## ZnPt₂O₅ (Pmn2₁, orthorhombic)
HSE06 results
volume: 10.8 Å³/atom

## Be₂B₂O₅ (Cm, monoclinic)
r²SCAN results
volume: 7.3 Å³/atom

## Sc₂VMoC₄ (R-3m, rhombohedral)
r²SCAN results
volume: 10.8 Å³/atom

## Sn₄O₇ (P2/m, monoclinic)
r²SCAN results
volume: 13.4 Å³/atom